Calculated properties

Within PET-OMat-S (machine-learned potential), Sc6Al2O (Fm-3m) is found to have a longitudinal speed of sound in a polycrystal of 6.606 km/s, a transverse speed of sound in a polycrystal of 3.861 km/s and an elastic Debye temperature of 475.6 K. Ca2CoPO6 (No. 225) was studied in MACE-MPA-0 (machine-learned potential), where its longitudinal speed of sound in a polycrystal equals 7.440 km/s, its transverse speed of sound in a polycrystal equals 3.945 km/s and its elastic Debye temperature equals 601.5 K.